| Crystal | Space group | Method | Density [g/cm³] | Decomposition energy (negative if stable) [meV/atom] | Cohesive energy per atom [eV/atom] |
|---|---|---|---|---|---|
| K3SbSe4 | R3c, rhombohedral | r2SCAN+rVV10 | 3.66 | -30 | 3.07 |